Formula, System, Functional, Remark, Result
bare Ru(0001), "reaction Hf(NO3)4 → HfN4O12* (with its ring open) at a full inhibitor layer of bis(dimethylamino)dimethylsilane (bound by SiMe2(NMe2)2 → SiC6H17N2* + ½ H2; 1.9 per nm²), 1.57 nm² cell", optB88-vdW//r²SCAN+rVV10, "not checked against measurements; the inhibitors move aside, over an unknown barrier", ETS relative to the separated reactants -2.45 eV; Ea from the adsorbed state 0.20 eV; reaction energy from the separated reactants to the adsorbed products -3.53 eV
gaseous Sn(NHMe)(NEtMe), name: (ethylmethylamido)(methylamido)tin, ωB97M-V without VV10//ωB97X-D3(BJ), not checked against measurements, mean static electronic polarizability ⟨α⟩ 17.1 Å^3